DFT results

RPBE run on intact Al–O bond close to the Al₂O₃/Ge(001) interface, 0.9 Å into the amorphous Al2O3 from interface 1, the upper (001) face of Ge against Al2O3, total charge 0, reaction: Al-O + H2O → Al-OH + H-O (remark: one path at one site in one model; an end point may not be fully relaxed; more than one step, with one saddle converged; not checked against measurements) finished: energy of the transition state relative to the neutral site alone and H2O in the gas = 1.05 eV
r2SCAN run on O vacancy near the SiO₂/Si(001) interface (model 3), 0.9 Å into the Si from interface 1, total charge 0, reaction: Si-Si + H2O → Si-OH + H-Si (remark: one path at one site in one model; the bonds that change differ from those named; not checked against measurements) finished: energy of the transition state relative to the neutral site alone and H2O in the gas = 0.25 eV, energy of the final state relative to the neutral site alone and H2O in the gas = -1.21 eV